Simulation summary

[r2SCAN+rVV10] amorphous HfO2 with 6.7 OH per nm², surface Hf atom (bonded to 7 O; 2.6 Å below the adsorbate-free surface's top heavy atom) beside intact adsorbed Zr(NMe2)4, coverage 0.84 per nm² (remark: one small patch, and a learned potential made the glass; at best metastable, as a reacted form is lower; a bond of the surface opens): length of the shortest hafnium–oxygen bond = 1.99 Å, maximum Hf–O bond length = 2.51 Å